First-principles data

a-InGaZnO4 (low density, 5.24 g/cc), Zn atom (bonded to 4 O; 3.17 Å from the defect) at an O vacancy (charge +2; the missing O was bonded to 2 In and 1 Zn; nearest metals In at 2.0 Å, In at 2.1 Å, Zn at 2.3 Å, Ga at 3.1 Å and Zn at 3.2 Å) by r²SCAN (remark: not checked against measurements; a learned potential made the glass; includes a lasting rearrangement of the glass; without the cell's charged background, about 0.2 eV higher per unit of positive charge; with the core hole its sign may differ) -> ΔEB(Zn 1s, initial state) with respect to the pristine-film Zn average 0.57 eV, ΔEB(Zn 1s, initial state) with respect to the same site in the defect-free cell 0.48 eV